DFT results

SiO2 on Si(001), Si atom (bonded to 1 O at 1.64 Å and 3 Si at 2.34 to 2.43 Å; bonded to the added O; 0.7 Å into the Si from the interface) at a Si dangling bond (backed by three Si, a model of the Pb1 centre) with added OH (charge 0; 0.5 Å into the amorphous SiO2 from the interface) in a stack / HSE06 ΔSCF (remark: atoms' shifts narrowly missed their lab check; one small model of the interface; the frozen core made Si's shifts 12% too large in test molecules) / Si 2p core-level binding-energy shift ΔE_B from the average peak position inside the pristine silicon 0.85 eV